| compound | case | theory | remark | result |
|---|---|---|---|---|
| the aqueous cleavage of the Ga-O bond of Ga(OH)2(H2O)-OSi(OH)3 (a cluster model of a silicate of Ga) by HF with H3O⁺ | 3 further explicit waters, etchant at 1 mol/L, its parts already together, a path on which the metal first binds the new group | r²SCAN-D4/SMD//B3LYP-D4 | this method missed its lab check; the metal has fewer neighbors than in many solids, so may react far more easily than its film; the metal may hold too few waters; ωB97M-V's barriers on metals are below measured ones; forms with a further bridge, which can be much lower, were left out | Gibbs free energy barrier at 25 °C (largest rise from the reactants or any preceding minimum) 37.3 kJ mol⁻¹; log₁₀(k_TST/s⁻¹) per bond (25 °C, [preassociated etchant] = 1 M) 6.3 |
| the aqueous cleavage of the Ga-O bond of Ga(OH)2(H2O)-OZn(OH)(H2O)2 (a cluster model of an oxide of In, Ga, Zn or Sn, such as IGZO or ITO) by HF2⁻ | 3 further explicit waters, etchant at 1 mol/L, a path on which the metal first binds the new group | ωB97M-V/C-PCM//B3LYP-D4 | this method missed its lab check; the metal has fewer neighbors than in many solids, so may react far more easily than its film; the metal may hold too few waters; ωB97M-V's barriers on metals are below measured ones; forms with a further bridge, which can be much lower, were left out | Gibbs free energy barrier at 25 °C (largest rise from the reactants or any preceding minimum, including off-path minima) 24.7 kJ mol⁻¹; log10 of the pseudo-first-order Eyring rate constant per bond in s⁻¹ at 25 °C and 1 mol/L etchant 8.5 |